Simulation summary

Sc4AgCu2Zn in R-3m, neutral Zn-on-Ag antisite, 32-atom cell, from the pure elements by r2SCAN+SOC => defect formation energy -0.31 eV
CaPtP in Pmc2$_1$, neutral point defect V$_{\mathrm{P}}$ (site 2 of 2), 24-atom supercell, referenced to the pure elements by PET-OMat-S (machine-learned potential) => defect formation energy 2.33 eV
NbCr$_2$Pd$_9$ in P4/mmm, neutral point defect V$_{\mathrm{Pd}}$ (site 3 of 4), 48-atom supercell, referenced to the pure elements by PBEsol => defect formation energy 2.10 eV
In$_3$Sn$_5$ in Pmmm, neutral point defect Sn$_{\mathrm{In}}$ (next to 2 In and 10 Sn), supercell size: 32 atoms, chemical potential limit: Sn-rich by PET-OMat-S (machine-learned potential) (remark: doubtful: it relaxed to a cell whose proportions differ from the given one's by over 8%) => defect formation energy 0.13 eV
RhPdNi$_2$Ge$_2$ in P4mm, neutral point defect V$_{\mathrm{Rh}}$, 24-atom supercell, referenced to the pure elements by r2SCAN+rVV10 => defect formation energy 1.30 eV
ScAlNb2O8 in Cm, neutral O vacancy (site 3 of 8), 36-atom cell, from the pure elements by PBEsol => defect formation energy 6.23 eV
YIn2SnSe4 in P2/m, neutral Se-on-Sn antisite, 32-atom cell, from the pure elements by optPBE-vdW (remark: doubtful: it includes the strain energy of another functional's geometry) => defect formation energy 1.32 eV
Ta$_3$Nb$_2$TiC$_6$ in P-1, neutral point defect V$_{\mathrm{C}}$ (next to 3 Nb and 3 Ta), 24-atom supercell, referenced to the pure elements by OFR2 (remark: doubtful: it includes the strain energy of another functional's geometry) => defect formation energy 0.65 eV
Ga6AlAs7 in R3, neutral Ga vacancy (site 2 of 2), 42-atom cell, from the pure elements by HSE06 (remark: doubtful: it includes the strain energy of another functional's geometry) => defect formation energy 4.45 eV
Al$_3$N$_2$As in P3m1, neutral point defect V$_{\mathrm{As}}$ (site 2 of 2), 48-atom supercell, referenced to the pure elements by r²SCAN => defect formation energy -0.29 eV
InAl$_7$P$_5$As$_3$ in Cm, neutral point defect V$_{\mathrm{As}}$ (site 2 of 3), 32-atom supercell, referenced to the pure elements by r²SCAN => defect formation energy 3.70 eV
TaPt2S2Se4 in P3m1, neutral Ta-on-Pt antisite (next to 3 S and 3 Se), 36-atom cell, from the pure elements by r2SCAN+D3(BJ) => defect formation energy -0.97 eV
SrW4O12 in Im-3m, neutral H interstitial, 34-atom cell, from the pure elements by optB88-vdW (remark: doubtful: it includes the strain energy of another functional's geometry) => defect formation energy 3.08 eV
Sr3Ag2In9 in C2/m, neutral In interstitial, 28-atom cell, from the pure elements by PET-OMAD-S (machine-learned potential) => defect formation energy 1.24 eV
Au$_5$Ag$_4$ in I4/mmm, neutral point defect V$_{\mathrm{Ag}}$, supercell size: 27 atoms, chemical potential limit: Au-rich by HSE06 (remark: doubtful: it includes the strain energy of another functional's geometry) => defect formation energy 0.55 eV
La2PdCuGe2 in P-6m2, neutral Ge vacancy (next to 3 Pd), 24-atom cell, from the pure elements by r2SCAN+SOC (remark: doubtful: the cell's symmetry or starting geometry may have kept it from a lower structure) => defect formation energy 2.52 eV
PtCu$_2$Al in I-4m2, neutral point defect Cu$_{\mathrm{Al}}$, 32-atom supercell, referenced to the pure elements by PET-OMAD-S (machine-learned potential) => defect formation energy 1.30 eV
MgCu2SbS4 in I-42m, neutral Cu vacancy, 32-atom cell, from the pure elements by LDA (remark: doubtful: it includes the strain energy of another functional's geometry) => defect formation energy 0.85 eV
RbKMg$_2$Bi$_2$ in P4mm, neutral point defect V$_{\mathrm{Mg}}$, 24-atom supercell, referenced to the pure elements by PBEsol (remark: doubtful) => defect formation energy 2.09 eV
Zr$_3$Pd$_2$Zn in P4mm, neutral point defect V$_{\mathrm{Zn}}$, 24-atom supercell, referenced to the pure elements by PET-OMAD-S (machine-learned potential) => defect formation energy 1.49 eV
Cr$_4$SnSe$_8$ in F-43m, neutral point defect V$_{\mathrm{Cr}}$, 26-atom supercell, referenced to the pure elements by PET-OMat-S (machine-learned potential) => defect formation energy 2.26 eV
Bi$_2$OS$_2$ in Cmc2$_1$, neutral point defect V$_{\mathrm{Bi}}$ (4-fold site), 30-atom supercell, referenced to the pure elements by optB88-vdW (remark: doubtful: it includes the strain energy of another functional's geometry) => defect formation energy 3.78 eV
HfTiIr$_2$Co$_2$Zn$_2$ in P-4m2, neutral point defect V$_{\mathrm{Ir}}$, 32-atom supercell, referenced to the pure elements by MACE-MPA-0 (machine-learned potential) => defect formation energy 1.79 eV
FeIn2S4 in I-42m, neutral Fe vacancy, 35-atom cell, from the pure elements by PET-OMat-S (machine-learned potential) => defect formation energy 1.15 eV
MgPb2S3 in Immm, neutral S-on-Pb antisite, 30-atom cell, from the pure elements by r2SCAN-L (remark: doubtful: it includes the strain energy of another functional's geometry) => defect formation energy 3.46 eV
MgSc$_2$Au$_4$Al in R-3m, neutral point defect V$_{\mathrm{Sc}}$, 32-atom supercell, referenced to the pure elements by PET-MAD-S 1.6 (machine-learned potential) => defect formation energy 2.51 eV
MoNi$_9$Ga$_2$ in P4/mmm, neutral point defect V$_{\mathrm{Ni}}$ (site 1 of 4), 48-atom supercell, referenced to the pure elements by PET-OMat-S (machine-learned potential) => defect formation energy 1.96 eV
CrIr$_2$ in P-62m, neutral point defect Ir$_{\mathrm{Cr}}$ (site 2 of 2), supercell size: 27 atoms, chemical potential limit: Cr-rich by MACE-MPA-0 (machine-learned potential) => defect formation energy 0.74 eV
Zr$_2$Nb$_2$C$_3$ in R-3m, neutral point defect Nb$_{\mathrm{Zr}}$, 28-atom supercell, referenced to the pure elements by HSE06 (remark: doubtful: it includes the strain energy of another functional's geometry) => defect formation energy 0.39 eV
HPbSeBr in C2/m, neutral point defect H$_{\mathrm{i}}$, 24-atom supercell, referenced to the pure elements by mBEEF (remark: doubtful: it includes the strain energy of another functional's geometry) => defect formation energy 1.15 eV
MnFeAl$_{12}$ in Amm2, neutral point defect H$_{\mathrm{i}}$, 28-atom supercell, referenced to the pure elements by BEEF-vdW (remark: doubtful: it includes the strain energy of another functional's geometry) => defect formation energy 0.62 eV
V$_{15}$Ru in Pm-3m, neutral point defect B$_{\mathrm{i}}$, supercell size: 32 atoms, chemical potential limit: Ru-rich by r²SCAN => defect formation energy 0.49 eV